Computed values

One NH3 molecule in densified non-crystalline SiO2 (closest guest–host pair H···O at 1.70 Å, in one cell's bottleneck, bounded by a ring of 6 Si plus 6 O and centred 2.05 Å from the nearest atom of the glass without the guest) was studied in r2SCAN+rVV10 (remark: not checked against measurements; the glass is a bond-switching model; a lower path may be missing), where its gas permeation barrier, taken as the maximum insertion energy along the easiest path through the glass with respect to the free gas equals 1.73 eV, its bottleneck energy of the easiest diffusion path through the glass, relative to the most stable site equals 2.36 eV and its ZPE correction to the permeation barrier equals 0.20 eV. the gas-phase dissociative ionization e⁻ + 2-C5F8 → CF3CCCF2⁺ + CF3 + 2 e⁻ (parent molecule: octafluoro-2-pentyne) was studied in B2GP-PLYP-D3(BJ)//ωB97X-D3(BJ) (remark: this method's mean absolute error is over its lab check's limit), where its thermodynamic threshold energy at 0 K equals 12.10 eV. A Zn atom (bonded to 5 O; 3.64 Å from the defect) at an O vacancy holding two H (charge +2; as one H on metal and a hydroxyl; the missing O was bonded to 4 In; nearest metals In at 2.1 Å, In at 2.3 Å, In at 2.6 Å, In at 2.6 Å and In at 3.3 Å) in amorphous InGaZnO_x (In/Ga/Zn molar ratio 4/2/3) was studied in r2SCAN meta-GGA (remark: such values missed their lab check; a learned potential made the glass), where its ⁶⁷Zn quadrupole coupling C_Q (eQV_zz/h) equals 8.7 MHz and its electric-field-gradient (EFG) asymmetry η equals 0.36. interstitial O in amorphous Ga-Zn-O with an Ga/Zn atomic ratio of 1/1 (at a site where it rests at charge 0 as a peroxide ion, with O bonded to Ga at 1.98 Å, Zn at 2.15 Å, and O bonded to Ga at 1.92 Å, Zn at 1.98 Å, Zn at 2.15 Å) was studied in HSE06 hybrid DFT (remark: a learned potential made the glass; not checked against measurements, and a related check on crystals missed; a single hole may be bound too weakly; one site in one model), where its charge-state transition level (0/-) under the CBM equals 0.81 eV, its charge-state transition level (-/2-) under the CBM equals 1.82 eV, its charge-state transition level (0/-) referenced to the VBM equals 2.16 eV and its charge-state transition level (-/2-) referenced to the VBM equals 1.14 eV. Within r2SCAN+rVV10, Au on free-standing pristine 1L 1H-MoS2 under +6% biaxial strain (tensile) (where the atom settles on the sheet) (remark: the spin state depends on the k-mesh) is found to have a Hirshfeld moment on Au of 0.20 μ_B and a total spin magnetic moment of 1 μ_B. Silicon incorporated on the hafnium sublattice in monoclinic hafnium dioxide was studied in r2SCAN meta-GGA, where its unpaired-spin count for q = +4 equals 0.0, its unpaired-spin count for q = +3 equals 1, its unpaired-spin count for q = +2 equals 0.0, its unpaired-spin count for q = +1 equals 1, its unpaired-spin count for q = 0 equals 0.0 and its unpaired-spin count for q = -1 equals 1. (cyclopentadienyl)tris(dimethylamido)hafnium adsorbed on a full inhibitor layer of butanoic acid (bound by nPrCOOH + NH2* → C4H7O2* + NH3; 4.3 per nm²) on amorphous Si3N4 with 4.3×10¹⁴ cm⁻² NH2 and 4.3×10¹⁴ cm⁻² NH (1.16 nm² surface unit cell, gas-phase pressure of 10 Pa) was studied in transition-state theory on ωB97M-V//r2SCAN+rVV10 (remark: not checked against measurements; one patch of a glass that a learned potential made; the slab has a lower form; with estimated vibrations), where its base-10 logarithm of the equilibrium fractional coverage of the intact adsorbate at 250 °C, without reactions equals -6.3. Within LAK on r2SCAN geometries, an O atom (bonded to 2 In and 1 Zn at 1.97 to 2.10 Å) in non-crystalline InGaZnO4 (defect-free, melt-quenched sample 6) (remark: such values missed their lab check; a learned potential made the glass) is found to have a ¹⁷O C_Q of 3.61 MHz. Within B2GP-PLYP-D3(BJ)//ωB97X-D3(BJ), the gas-phase dissociative electron attachment e⁻ + SrCp → Sr + Cp⁻ (remark: not checked against measurements) is found to have a thermodynamic threshold energy at 0 K of 1.22 eV. the reaction Al(CH3)Br* → AlBr* + CH3* on Al-terminated Al3Ta(110) was studied in harmonic transition-state theory on optB88-vdW//rev-vdW-DF2 (remark: the same calculation in rev-vdW-DF2 missed its lab check on barriers; the surface itself rearranges; the saddle has no imaginary mode on a rigid slab), where its lg(k_rev/s⁻¹) at 300 °C, site-normalised, unit coverages equals 11.6. Within scalar-relativistic r2SCAN, a two-atom system of uncharged Ca and Ti in free space (most stable electronic state found within the spin-unrestricted approach) is found to have a spin-squared expectation value ⟨S²⟩ at 1.1 Å of 6.01, a spin-squared expectation value ⟨S²⟩ at 1.2 Å of 6.01, a spin-squared expectation value ⟨S²⟩ at 1.3 Å of 6.01, a spin-squared expectation value ⟨S²⟩ at 1.4 Å of 6.01, a spin-squared expectation value ⟨S²⟩ at 1.5 Å of 6.02 and a spin-squared expectation value ⟨S²⟩ at 1.6 Å of 6.04. Within PBE0-D3(BJ)//ωB97X-D3(BJ), the gas-phase dissociative electron attachment e⁻ + GeF4(PH3) → GeF4⁻ + PH3 (remark: not checked against measurements) is found to have a thermodynamic threshold energy at 0 K of -1.35 eV.